Computed values

OH/H-terminated Si0.5Ge0.5(100) (OH on Si and H on Ge of each dimer, alternating sides along the row) was studied in r²SCAN on r²SCAN+rVV10 geometries (remark: one random arrangement of the alloy), where its electronic contribution to the out-of-plane dielectric constant at a thin slab's midplane equals 12.2.

Ge(100)-(2×1):H,SH with one of each on every dimer and all SH along the same edge of the row was studied in r²SCAN on r²SCAN+rVV10 geometries, where its electronic contribution to the out-of-plane dielectric constant at a thin slab's midplane equals 13.9.

amorphous indium gallium zinc oxide with In:Ga:Zn = 5:1:6 was studied in DD-PBE0 (remark: a learned potential made the glass), where its electronic dielectric constant ε_∞ equals 3.90.

bare zinc-blende ZnS(110) was studied in r²SCAN on r²SCAN+rVV10 geometries, where its electronic contribution to the out-of-plane dielectric constant at a thin slab's midplane equals 5.4.

Within r²SCAN on r²SCAN+rVV10 geometries, fluorinated α-Al2O3(1-102), with 8.2 terminal F and 8.2 bridging F per nm² (remark: the surface is metastable, as it has a lower form) is found to have an electronic contribution to the out-of-plane dielectric constant at a thin slab's midplane of 3.1.

Within DFT-r2SCAN, amorphous In-Ga-Zn oxide (In:Ga:Zn = 2:2:1) (remark: a learned potential made the glass) is found to have an electronic dielectric constant ε_∞ of 3.99 and a density of 5.88 g/cm³.